Compound & Space group & Theory & Mass per unit volume [g cm⁻³] & Decomposition energy ΔE$_d$ (compound minus competing phases) [meV atom⁻¹] & Energy of cohesion [eV atom⁻¹] \\
\hline
orthorhombic B$_2$O$_5$Si & #55 & r²SCAN & 3.55 & 146 & 6.48 \\